Computed values

Within r²SCAN+rVV10 shifted to the HSE06 gap, KH2SeI in Pmma is found to have a refractive index at 589 nm (along a) of 1.66, a refractive index at 589 nm (along b) of 1.77 and a refractive index at 589 nm (along c) of 1.83.

Within DFT (r2SCAN), RaBi2F12 in P1 is found to have a hole density of states mass of 15 m_e, an effective density of valence states at 300 K of 1.5e+21 per cm³ and a distance to the next valence band of 0.03 eV.

Within DFT (r2SCAN), Ta4Nb4Au in I4/mmm is found to have a shear modulus of 62.6 GPa, a Young's modulus of 170 GPa, a Poisson ratio of 0.36, a density of 13.3 g/cm³, a hydrostatic bulk modulus of 195 GPa and a universal anisotropy index of 0.15.

Within DFT (r2SCAN), Rh2Ga2Ge in P-3m1 is found to have a mean Bader basin volume (Rh) of 17.5 Å³, a mean Bader basin volume (Ga) of 14.2 Å³ and a mean Bader basin volume (Ge) of 14.2 Å³.